Calculated properties

Compound  System  Method  Remark  Reaction threshold energy from thermochemistry at 0 K [eV]
AlCl2 + F⁻ channel of DEA to gaseous AlFCl2  -  ωB97M-V//ωB97X-D3(BJ)  not checked against measurements  3.28
gas-phase dissociative electron attachment e⁻ + NEtMe2 → NMe2 + C2H5⁻  parent molecule: ethyldimethylamine  B2GP-PLYP-D3(BJ)//ωB97X-D3(BJ)  not checked against measurements  3.52
electron-impact fragmentation of BCl2Br gas into the cation BClBr⁺ and the atomic anion Cl⁻  -  PBE0-D3(BJ)//ωB97X-D3(BJ)  not checked against measurements  8.79
electron-impact cracking of BF(NH2)2 gas to BF(NH2)⁺ + NH2 + 2e⁻  -  CCSD(T)//ωB97X-D3(BJ)  not checked against measurements  12.74